Formula	Symmetry	Functional	Density [g/cm³]	Energy above competing phases [meV/atom]	Cohesive energy [eV/atom]	States at Fermi level [per eV per atom]
Sr₂ScSn₂	Cmmm, #65	DFT (PBE)	4.61	45	3.35	0.36